When Ag$_3$AuS$_2$ [#12] is calculated with r2SCAN+rVV10, the computed energy band gap is 0.4 eV.
We ran DFT (PBEsol) on CaScIr5P2 [P4/mmm] and found that its computed energy band gap is 0.0 eV.
When AgCa2YS4 [I4/mmm] is calculated with HSE06 hybrid DFT, the computed smallest direct band-gap energy E$_g$,dir is 3.55 eV and the density is 3.75 g/cc.
When CdBrF [#62] is calculated with DD-r2SCANH with spin-orbit coupling, the E$_g$^dir − E$_g$ (DD-r2SCANH) is 0.00 eV.
When O3-NaRhO2 [R-3m] is calculated with the Bethe-Salpeter equation (on r2SCAN's bands), the total oscillator strength of the lowest bright exciton is 0.12 per nm³, the singlet–triplet exchange splitting of the lowest exciton is 409.0 meV, the oscillator strength of the first bright exciton along its strongest polarization direction is 0.4 per nm³, the lowest singlet exciton binding energy from the Bethe–Salpeter equation is 0.931 eV and the energy of the first bright exciton relative to the lowest singlet exciton is 552 meV.
We ran r2SCAN meta-GGA on Sr$_4$TlGe$_3$ [#44] and found that its heat of formation is -0.6 eV/atom.
When Tl$_2$CdAs$_2$Te$_5$ [#160] is calculated with r2SCAN meta-GGA, the heat of formation is -0.2 eV/atom.
When K$_2$Na$_3$IO$_6$ [#12] is calculated with r2SCAN+rVV10, the net magnetic moment μ is 0.0 μB per atom.
We ran r2SCAN meta-GGA on YFe$_2$SiC [#63] and found that its net magnetic moment μ is 0.0 μB per atom.
When TiGe$_2$SiO$_8$ [#5] is calculated with r2SCAN+rVV10, the net magnetic moment μ is 0.0 μB per atom.
We ran r2SCAN meta-GGA on Zr2Ag2Tl [I4/mmm] and found that its net magnetic moment μ is 0.0 μB per atom.
When Hf$_2$N$_2$Se [#71] is calculated with r2SCAN meta-GGA, the high-frequency dielectric constant is 7.47, the frequency of the softest optical mode at the Brillouin-zone center is 55 cm⁻¹, the ω$_{max}$(Γ) with LO–TO splitting is 713 cm⁻¹ and the mean wavenumber of the polar vibrational modes is 146 cm⁻¹.
We ran r2SCAN meta-GGA on LiSbSiO$_5$ [#9] and found that its cell volume per atom is 12 A^3/atom.
When Li$_2$Cu$_3$Be [#166] is calculated with DFT (PBEsol), the logarithmic average phonon frequency ω$_{log}$ is 20.9 meV and the twice the first moment of the Eliashberg function α²F(ω) is 265 meV².
When AgCu$_3$TiS$_4$ [#215] (temperature: 300) is calculated with Boltzmann equation in PET-MAD, on a structure that the potential relaxed and DFT didn't, the ratio of coherences' conductivity κ$_C$ to total lattice thermal conductivity at 300 K (Boltzmann equation, machine-learned force field) is 16 %, the τ$_{4ph}$⁻¹/τ$_{tot}$⁻¹ for heat-carrying phonons at T = 300 K (machine-learned potential, Boltzmann equation) is 26 %, the mean free path above which phonons carry half of the heat at 300 K (Boltzmann transport, machine-learned potential) is 9.5 nm, the lattice thermal conductivity along the a axis at 300 K from the Boltzmann transport equation with a machine learning interatomic potential is 0.89 W/(m K), the b-axis lattice thermal conductivity at 300 K (machine-learned interatomic potential, phonon BTE) is 0.89 W/(m K) and the κ$_{ph}$ ∥ c (300 K, BTE, ML potential) is 0.89 W/(m K).
When ordered BiI$_{0.5}$Br$_{0.5}$ [#12] is calculated with r2SCAN+D4, the electron density-of-states effective mass is 0.56 m0, the minimum energy separation to the next conduction band for states near the CBM is 0.20 eV, the minimum directional electron effective mass is 0.13 m0, the electron effective mass in the heaviest direction is 4.71 m0, the vertical energy gap from the conduction band edge to the next band up is 0.41 eV and the m*$_{DOS}$,h is 1.00 m0.